DFT results

Within PBEsol ΔSCF on HSE06 geometries, an N atom (bonded to 2 Si at 1.68 to 1.71 Å and 1 Ga at 1.91 Å; 2.7 Å from the defect's centre; 1.1 Å into the amorphous Si3N4 from the interface at the metal face (0001) of Al0.25Ga0.75N) at an N dangling bond (backed by two Si and one Al) (charge -1; 1.1 Å into the amorphous Si3N4 from the interface at the metal face (0001) of Al0.25Ga0.75N) in a stack of polar-oriented Al0.25Ga0.75N with Si3N4 overlayers (remark: atoms' shifts narrowly missed their lab check; one small model of the interface; includes this model's interface dipole) is found to have a N 1s core-level shift (CLS) from the mean binding energy inside the Al0.25Ga0.75N in the absence of the defect of -1.10 eV, an initial-state contribution to the N 1s core-level shift relative to the mean line position inside defect-free Al0.25Ga0.75N of -1.57 eV and a ΔE_B(N 1s), final-state component, referred to the average line inside the Al0.25Ga0.75N in the defect-free structure of 0.47 eV.

Within HSE06 ΔSCF on r²SCAN+rVV10 geometries, an N atom (in C2H6HfN; bonded to 2 C and Hf) of the adsorbed product of the step O-H* + (O)2Hf(NMe2)2* → (O)3Hf(NMe2)* + HNMe2 (earlier: Hf(NMe2)4 binds at O-H and loses NMe2 as HNMe2, then the grafted group loses NMe2 as HNMe2 to another O-H) on hydroxylated monoclinic HfO2(001), with 7.6 bridging OH per nm² (coverage 0.95 per nm²) (remark: not checked against measurements; the product may have lower forms) is found to have a N 1s binding energy shift relative to N bonded to 2 C and one Hf in gas-phase TDMAH of -0.59 eV.

Within PBEsol ΔSCF on r²SCAN+rVV10 geometries, an N atom (in C6H20AlN3; bonded to H, 2 C and Al; donating an H bond to O; N-C 1.48 to 1.49 Å, N-Al 1.98 Å) of reacted Al(NMe2)3 (turned into C6H20AlN3 (with H2 from the slab, on O)) on α-quartz SiO2(0001) with 9.7 geminal silanols per nm² (coverage 0.70 per nm²) (remark: not checked against measurements; other products may be lower) is found to have a N 1s ΔBE vs. N bonded to 2 C and Al in the gas-phase TDMAA monomer of 3.50 eV.